{"formula": "alpha-Al2O3", "sg": "No. 167", "case": "aluminum-site silicon (Si_Al), charge 0, spin 1/2, about C3 symmetry, nucleus: Al with 6 O at 1.85 to 1.97 Å, 3.14 Å from the atom with the most spin, mean of 3 alike", "xc": "DD-PBE0 on HSE06 geometries", "remark": "this charge is never the stable one", "quadrupole coupling eQVzz/h of ²⁷Al [MHz]": 1.91, "net spin on the atom (in its Voronoi cell) [electrons]": 0.002}
{"formula": "wurtzite AlN", "sg": "No. 186", "case": "aluminum–nitrogen divacancy (Va_Al–Va_N), charge +3, spin 3/2, about Cs symmetry, nucleus: Al with 4 N at 1.87 to 1.88 Å, 1.88 Å from the atom with the most spin", "xc": "r2SCAN on HSE06 geometries", "remark": "a state with opposed spins is lower; the ground state is unsure", "quadrupole coupling eQVzz/h of ²⁷Al [MHz]": -2.21, "net spin on the atom (in its Voronoi cell) [electrons]": -0.001}